{"formula": "Bi2InSbTe4Se2", "sg": "Cm", "xc": "PBE+D3(BJ)", "E_f [eV/atom]": -0.25}
{"formula": "ordered TiSi₀.₅Ge₀.₅", "sg": "C2/m, no. 12", "case": "(100) slab, 6.5 Å thick", "xc": "PET-MAD-S 1.6 (machine-learned potential)", "surface energy per unit area [J/m²]": 1.03}
{"formula": "TiP-type ZrAs", "sg": "P63/mmc", "case": "(11-20) surface, 5.7 Å film", "xc": "MACE-MPA-0 (machine-learned potential)", "surface energy per unit area [J/m²]": 1.35}
{"formula": "ZrO2", "sg": "Pca21", "case": "(100) surface, 5.3 Å film", "xc": "PET-MAD-S 1.6 (machine-learned potential)", "remark": "doubtful: a label or description may not fit the structure that was computed", "surface energy per unit area [J/m²]": 1.34, "measured": "ZrO2 (amorphous): mean surface energy 0.7 J/m² (surface enthalpy, derived from experimental data)"}
{"formula": "ordered Sn₀.₅Si₀.₅O₂", "sg": "Pmmm, no. 47", "xc": "r2SCAN meta-GGA", "atomic volume [Å3/atom]": 10.1}
{"formula": "Sc4InAlN6", "sg": "Cm", "xc": "DFT (PBEsol)", "lattice constant a [Å]": 16.26, "unit-cell parameter b [Å]": 3.148, "length of lattice vector c [Å]": 5.419, "conventional unit cell angle β [°]": 108.9}
{"formula": "C1 Ge1 Si2", "sg": "Pmm2, no. 25", "case": "Si-site Ga (next to 2 Ge and 2 Si), substituted fraction x = 1/16", "xc": "DFT (PBE)", "lattice constant a [Å]": 3.238, "unit-cell parameter b [Å]": 3.708, "length of lattice vector c [Å]": 5.270, "avg. dopant–NN distance (4 neighbors) [Å]": 2.445, "volume change per atom [%]": -0.514}
{"formula": "hexagonal TaB₂", "case": "neutral B vacancy, 24-site supercell", "xc": "r2SCAN meta-GGA", "mean density of states in a window of roughly ±0.4 eV centred on EF [states/eV per atom]": 0.251}